With MACE-MPA-0 (machine-learned potential), we obtain for AlGa5Ag4 (No. 123) (remark: without LO-TO splitting) a top zone-centre optical mode of 188 cm^-1.
With hybrid DFT (HSE06), we obtain for Ag2Pd5Te (No. 107) (-1.2% [001] uniaxial strain) a mean atomic volume of 17 Å³/atom.
With hybrid DFT (HSE06), we obtain for Mg5Eu (No. 191) (remark: without LO-TO splitting) a top zone-centre optical mode of 282 cm^-1.
Calculations on Sc3S2 (No. 166) (-4.5% (10-10) biaxial strain) with MGGAC yield a theoretical electronic band gap of 0.0 eV.